{"formula": "orthorhombic CrIr2V3O12", "sg": "Imm2", "case": "temperature: 300, grain: 50", "xc": "r2SCAN+U", "four-phonon contribution to the total scattering rate of heat-carrying phonons at room temperature (BTE, r2SCAN+U) [%]": 2.5, "r2SCAN+U BTE phonon MFP at 50% thermal conductivity accumulation at room temperature [nm]": 235.4, "κL/κL,bulk for 50 nm grains at room temperature (r2SCAN+U) [%]": 28}